Calculated properties

At the r2SCAN level, tungsten manganese boride (WMnB) (space group P4/m) shows a density of 12.45 g/cm³, an energy above competing phases of 128 meV/atom, a cohesive energy of 6.03 eV/atom and a states at Fermi level of 0.47 per eV per atom.
At the PBE level, potassium platinum phosphide (K₂PtP₂) (space group Cmcm) shows a density of 3.88 g/cm³, an energy above competing phases of -136 meV/atom and a cohesive energy of 3.42 eV/atom.